Calculated properties

Task: estimate the DFT-PBEsol result for NiFe5 (C2/m, no. 12) (uniaxially strained by +2.4% along [010], zero transverse strain).
Answer: average nearest-neighbor distance 2.449 angstrom, minimum first-shell distance around Fe 2.447 angstrom and d_max from Fe to its first coordination shell 2.464 angstrom

Task: estimate the PET-MAD-S 1.6 (machine-learned potential) result for NbTiGe4 (F222, no. 22).
Answer: mean atomic volume 16 Å³/atom

Q: What does DFT (LDA) give for MnFeO2 (C2/m, no. 12) (remark: doubtful)?
A: The density of states N(E) averaged over approximately EF ± 0.4 eV is 0.791 states/eV per atom.

Task: estimate the DFT-PBEsol result for Pb3SSe2 (Immm, no. 71).
Answer: ΔHf -0.5 eV/atom